Within MACE-MPA-0 (machine-learned potential), InLuGe$_{2}$O$_{7}$ (C2/m) is found to have a Voigt–Reuss–Hill shear modulus of 46.02 GPa, a VRH Young's modulus of 122.9 GPa, a VRH Poisson's ratio of 0.336, an isotropic aggregate V$_{P}$ of 5.528 km s⁻¹, a polycrystalline transverse sound velocity of 2.750 km s⁻¹ and a Debye characteristic temperature from elastic data of 385.2 K. Ag2SnTiTe4 (Fmm2) was studied in vdW-DF2, where its hole effective mass (harmonic mean over directions) equals 0.320 mₑ. Within PET-OMat-S (machine-learned potential), Cs$_{2}$InBiBr$_{6}$ (Fm-3m) (-1% biaxial strain in the (001) plane) is found to have a strain-induced change in total energy of 0.939 meV/atom and a ⟨σ$_{∥}$⟩ (tension positive) of -0.359 GPa. Ti$_{2}$InN (P6$_{3}$/mmc) was studied in r2SCAN, where its mean density of states in a window of roughly ±0.2 eV centred on E$_{F}$ equals 0.536 states/eV per atom.